DFT results

According to r2SCAN, InAs (F-43m) with 6.25% of the In atoms replaced by Be (1.1×10²¹ cm⁻³) (periodic impurity array (q = 0), undoped r2SCAN+rVV10 latt. params., w/o SOC) (remark: not checked against measurements) has a valence band maximum relative to the Fermi level of 0.270 eV and an energy difference between the conduction band edge and the Fermi level (Ec − EF) of 0.470 eV.

At the LAK on r2SCAN+rVV10 geometries level, 2H-phase WS2 (P63/mmc) with 3.12% Nb-for-W substitution (dopant concentration 5.7×10²⁰ cm⁻³) (ordered uncharged dopants in a bulk layered crystal, r2SCAN+rVV10-optimized lattice of the undoped material, spin-orbit effects ignored) (remark: not checked against measurements) shows a valence band maximum relative to the Fermi level of 0.339 eV and an energy difference between the conduction band edge and the Fermi level (Ec − EF) of 1.493 eV.

At the r2SCAN level, 1.0×10²¹ cm⁻³ Al-doped SiC (polytype 4H, P63mc, Si-site dopant fraction 2.08%) (neutral dopants periodically arranged on hexagonal sites (4 C neighbors, symmetry 3m), undoped lattice constants from r2SCAN, SOC omitted) (remark: not checked against measurements; another form is close in energy, and other methods may prefer it) shows a valence band maximum relative to the Fermi level of 0.146 eV and an energy difference between the conduction band edge and the Fermi level (Ec − EF) of 2.745 eV.

At the TASK on r2SCAN geometries level, Si (Fd-3m) with In on 1.85% of the Si sites (9.2×10²⁰ cm⁻³) (periodic array of neutral dopants, at the undoped r2SCAN lattice, no spin-orbit coupling) (remark: not checked against measurements) shows a rigid-band EV − EF of the undoped host at the same hole density of 0.323 eV and an electronic density of states at EF from the undoped band structure, held rigid with the same number of valence band holes of 4.5e+21 per eV per cm³.

According to r2SCAN, B-doped SiGe (F-43m, 8.7×10²⁰ cm⁻³, 3.7% of Ge sites substituted) (chemically ordered alloy, periodic neutral impurities, r2SCAN lattice of the undoped host, spin-orbit coupling neglected) (remark: not checked against measurements) has a depth of the Fermi level below the VBM (pristine host, same hole density, compensating jellium) of 0.328 eV.

According to r2SCAN, In-doped SiGe (F-43m, 8.7×10²⁰ cm⁻³, 3.7% of Ge sites substituted) (chemically ordered alloy, periodic neutral impurities, r2SCAN lattice of the undoped host, spin-orbit coupling neglected) (remark: not checked against measurements) has a depth of the Fermi level below the VBM (pristine host, same hole density, compensating jellium) of 0.328 eV.

According to r2SCAN, Si (Fd-3m) with Ga on 1.85% of the Si sites (9.2×10²⁰ cm⁻³) (periodic array of neutral dopants, at the undoped r2SCAN lattice, no spin-orbit coupling) (remark: not checked against measurements) has a depth of the Fermi level below the VBM (pristine host, same hole density, compensating jellium) of 0.286 eV.

At the r2SCAN on r2SCAN+rVV10 geometries level, 2H-MoS2 (P63/mmc) with V on 2% of the Mo sites (3.7×10²⁰ cm⁻³) (bulk layered crystal, periodic array of neutral dopants, at the undoped r2SCAN+rVV10 lattice, no spin-orbit coupling) (remark: not checked against measurements) shows a valence band maximum relative to the Fermi level of 0.220 eV and an energy difference between the conduction band edge and the Fermi level (Ec − EF) of 1.222 eV.

According to HSE06 on r2SCAN geometries, Si3Ge (space group P-4m2) in which B replaces 6.25% of the Ge atoms (7.5×10²⁰ cm⁻³) (chemically ordered alloy, periodic neutral impurities, r2SCAN lattice of the undoped host, spin-orbit coupling neglected) (remark: not checked against measurements) has a rigid-band EV − EF of the undoped host at the same hole density of 0.277 eV and an electronic density of states at EF from the undoped band structure, held rigid with the same number of valence band holes of 4.4e+21 per eV per cm³.

At the r2SCAN level, c-Si (Fd-3m) at a substitutional Ga doping level of 7.7×10²⁰ cm⁻³ (atomic fraction 1.56%) (regularly spaced neutral dopants, constrained to the pristine r2SCAN cell, no SO coupling) (remark: not checked against measurements) shows a rigid-band EV − EF of the undoped host at the same hole density of 0.257 eV and an electronic density of states at EF from the undoped band structure, held rigid with the same number of valence band holes of 4.7e+21 per eV per cm³.

According to TASK on r2SCAN geometries, c-Ge (Fd-3m) at a substitutional Tl doping level of 6.8×10²⁰ cm⁻³ (atomic fraction 1.56%) (periodic charge-neutral doping, pristine r2SCAN lattice constants, SOC not included, using the L-valley conduction band edge) (remark: not checked against measurements) has a valence band maximum relative to the Fermi level of 0.336 eV and an energy difference between the conduction band edge and the Fermi level (Ec − EF) of 1.000 eV.

According to LAK on r2SCAN geometries, 1.0×10²¹ cm⁻³ Ga-doped SiC (polytype 4H, P63mc, Si-site dopant fraction 2.08%) (neutral dopants periodically arranged on hexagonal sites (4 C neighbors, symmetry 3m), undoped lattice constants from r2SCAN, SOC omitted) (remark: not checked against measurements; another form is close in energy, and other methods may prefer it) has a rigid-band EV − EF of the undoped host at the same hole density of 0.165 eV and an electronic density of states at EF from the undoped band structure, held rigid with the same number of valence band holes of 9.2e+21 per eV per cm³.

At the TASK on r2SCAN geometries level, 4H-SiC (space group P6₃mc) with 0.781% of the Si atoms replaced by Ga (3.8×10²⁰ cm⁻³) (neutral dopants periodically arranged on hexagonal sites (4 C neighbors, symmetry 3m), undoped lattice constants from r2SCAN, SOC omitted) (remark: not checked against measurements; another form is close in energy, and other methods may prefer it) shows a rigid-band EV − EF of the undoped host at the same hole density of 0.087 eV and an electronic density of states at EF from the undoped band structure, held rigid with the same number of valence band holes of 6.5e+21 per eV per cm³.

At the LAK on r2SCAN geometries level, SiGe (F-43m) with Ga on 6.25% of the Ge sites (1.5×10²¹ cm⁻³) (ordered alloy, periodic array of neutral dopants, at the undoped r2SCAN lattice, no spin-orbit coupling) (remark: not checked against measurements) shows a valence band maximum relative to the Fermi level of 0.416 eV and an energy difference between the conduction band edge and the Fermi level (Ec − EF) of 1.452 eV.

According to HSE06 on r2SCAN geometries, Al-doped SiGe (F-43m, 7.3×10²⁰ cm⁻³, 3.12% of Si sites substituted) (chemically ordered alloy, periodic neutral impurities, r2SCAN lattice of the undoped host, spin-orbit coupling neglected) (remark: not checked against measurements) has a rigid-band EV − EF of the undoped host at the same hole density of 0.291 eV and an electronic density of states at EF from the undoped band structure, held rigid with the same number of valence band holes of 4e+21 per eV per cm³.

According to HSE06 on r2SCAN geometries, Mg-doped InAs (F-43m, 6.6×10²⁰ cm⁻³, 3.7% of In sites substituted) (periodic impurity array (q = 0), undoped r2SCAN+rVV10 latt. params., w/o SOC) (remark: not checked against measurements) has a valence band maximum relative to the Fermi level of 0.208 eV and an energy difference between the conduction band edge and the Fermi level (Ec − EF) of 0.652 eV.

According to r2SCAN, Mg-substituted GaN (P63mc, Ga-site dopant fraction 6.25%, dopant concentration 2.7×10²¹ cm⁻³) (regularly spaced neutral dopants, constrained to the pristine r2SCAN cell, no SO coupling) (remark: not checked against measurements; the Fermi level is uncertain) has a valence band maximum relative to the Fermi level of 0.180 eV and an energy difference between the conduction band edge and the Fermi level (Ec − EF) of 2.586 eV.

At the r2SCAN level, Tl-doped SiGe (F-43m, 7.3×10²⁰ cm⁻³, 3.12% of Ge sites substituted) (chemically ordered alloy, periodic neutral impurities, r2SCAN lattice of the undoped host, spin-orbit coupling neglected) (remark: not checked against measurements) shows a rigid-band EV − EF of the undoped host at the same hole density of 0.296 eV and an electronic density of states at EF from the undoped band structure, held rigid with the same number of valence band holes of 4e+21 per eV per cm³.

According to r2SCAN on r2SCAN+rVV10 geometries, 2H-phase WSe2 (P63/mmc) with 3.12% Ta-for-W substitution (dopant concentration 5.0×10²⁰ cm⁻³) (ordered uncharged dopants in a bulk layered crystal, r2SCAN+rVV10-optimized lattice of the undoped material, spin-orbit effects ignored) (remark: not checked against measurements) has a rigid-band EV − EF of the undoped host at the same hole density of 0.258 eV and an electronic density of states at EF from the undoped band structure, held rigid with the same number of valence band holes of 4.2e+21 per eV per cm³.

At the HSE06 on r2SCAN geometries level, Be-doped InAs (F-43m, 6.6×10²⁰ cm⁻³, 3.7% of In sites substituted) (periodic impurity array (q = 0), undoped r2SCAN+rVV10 latt. params., w/o SOC) (remark: not checked against measurements) shows a depth of the Fermi level below the VBM (pristine host, same hole density, compensating jellium) of 0.218 eV.

At the r2SCAN level, SiGe (F-43m) with In on 1.56% of the Ge sites (3.7×10²⁰ cm⁻³) (ordered alloy, periodic array of neutral dopants, at the undoped r2SCAN lattice, no spin-orbit coupling) (remark: not checked against measurements) shows a valence band maximum relative to the Fermi level of 0.184 eV and an energy difference between the conduction band edge and the Fermi level (Ec − EF) of 0.878 eV.

According to LAK on r2SCAN geometries, SiGe (F-43m) with B on 3.12% of the Ge sites (7.3×10²⁰ cm⁻³) (ordered alloy, periodic array of neutral dopants, at the undoped r2SCAN lattice, no spin-orbit coupling) (remark: not checked against measurements) has a valence band maximum relative to the Fermi level of 0.283 eV and an energy difference between the conduction band edge and the Fermi level (Ec − EF) of 1.376 eV.

According to TASK on r2SCAN geometries, Si-doped GaAs (F-43m, 8.1×10²⁰ cm⁻³, 3.7% of As sites substituted) (regularly spaced neutral dopants, constrained to the pristine r2SCAN cell, no SO coupling) (remark: not checked against measurements) has a rigid-band EV − EF of the undoped host at the same hole density of 0.263 eV and an electronic density of states at EF from the undoped band structure, held rigid with the same number of valence band holes of 4.9e+21 per eV per cm³.

According to TASK on r2SCAN geometries, GaAs (F-43m) with 6.25% of the Ga atoms replaced by Zn (1.4×10²¹ cm⁻³) (regularly spaced neutral dopants, constrained to the pristine r2SCAN cell, no SO coupling) (remark: not checked against measurements) has a rigid-band EV − EF of the undoped host at the same hole density of 0.364 eV and an electronic density of states at EF from the undoped band structure, held rigid with the same number of valence band holes of 6.1e+21 per eV per cm³.

According to HSE06 on r2SCAN geometries, Si-doped GaAs (F-43m, 6.9×10²⁰ cm⁻³, 3.12% of As sites substituted) (regularly spaced neutral dopants, constrained to the pristine r2SCAN cell, no SO coupling) (remark: not checked against measurements) has a rigid-band EV − EF of the undoped host at the same hole density of 0.228 eV and an electronic density of states at EF from the undoped band structure, held rigid with the same number of valence band holes of 4.7e+21 per eV per cm³.

At the HSE06 on r2SCAN geometries level, C-doped InP (F-43m, 6.1×10²⁰ cm⁻³, 3.12% of P sites substituted) (periodic impurity array (q = 0), undoped r2SCAN+rVV10 latt. params., w/o SOC) (remark: not checked against measurements) shows a rigid-band EV − EF of the undoped host at the same hole density of 0.182 eV and an electronic density of states at EF from the undoped band structure, held rigid with the same number of valence band holes of 5.1e+21 per eV per cm³.

At the r2SCAN level, Si3Ge (P-4m2) with In on 2.08% of the Ge sites (2.5×10²⁰ cm⁻³) (ordered alloy, periodic array of neutral dopants, at the undoped r2SCAN lattice, no spin-orbit coupling) (remark: not checked against measurements) shows a depth of the Fermi level below the VBM (pristine host, same hole density, compensating jellium) of 0.147 eV.

According to r2SCAN, SiGe (F-43m) with Ga on 3.7% of the Ge sites (8.7×10²⁰ cm⁻³) (ordered alloy, periodic array of neutral dopants, at the undoped r2SCAN lattice, no spin-orbit coupling) (remark: not checked against measurements) has a valence band maximum relative to the Fermi level of 0.327 eV and an energy difference between the conduction band edge and the Fermi level (Ec − EF) of 1.036 eV.

At the HSE06 on r2SCAN geometries level, Ge (Fd-3m) with In on 3.12% of the Ge sites (1.4×10²¹ cm⁻³) (periodic array of neutral dopants, at the undoped r2SCAN lattice, no spin-orbit coupling, conduction band edge taken at L) (remark: not checked against measurements) shows a valence band maximum relative to the Fermi level of 0.464 eV and an energy difference between the conduction band edge and the Fermi level (Ec − EF) of 1.083 eV.

According to TASK on r2SCAN geometries, SiGe (F-43m) with Al on 1.56% of the Ge sites (3.7×10²⁰ cm⁻³) (ordered alloy, periodic array of neutral dopants, at the undoped r2SCAN lattice, no spin-orbit coupling) (remark: not checked against measurements) has a depth of the Fermi level below the VBM (pristine host, same hole density, compensating jellium) of 0.213 eV.

At the LAK on r2SCAN geometries level, Zn-doped GaAs (F-43m, 3.4×10²⁰ cm⁻³, 1.56% of Ga sites substituted) (regularly spaced neutral dopants, constrained to the pristine r2SCAN cell, no SO coupling) (remark: not checked against measurements) shows a depth of the Fermi level below the VBM (pristine host, same hole density, compensating jellium) of 0.141 eV.

According to TASK on r2SCAN geometries, Si3Ge (P-4m2) with In on 0.694% of the Si sites (2.5×10²⁰ cm⁻³) (ordered alloy, periodic array of neutral dopants, site beside 2 Si and 2 Ge, at the undoped r2SCAN lattice, site symmetry mm2, no spin-orbit coupling) (remark: not checked against measurements; another form is close in energy, and other methods may prefer it) has a depth of the Fermi level below the VBM (pristine host, same hole density, compensating jellium) of 0.164 eV.